With r2SCAN+rVV10, we obtain for a rearranged form of bare C54-TiSi$_2$(001), after adsorbing 15.3 S per nm² (1.57 nm² cell) (remark: a rebuilt layer, which a real surface needn't reach; from a provisional projection) a mean ICOHP for S-Si pairs where the added S binds to 2 Si of -6.40 eV and a mean sulfur–silicon bond order (ICOBI) for added sulfur bound to 2 Si of 0.90.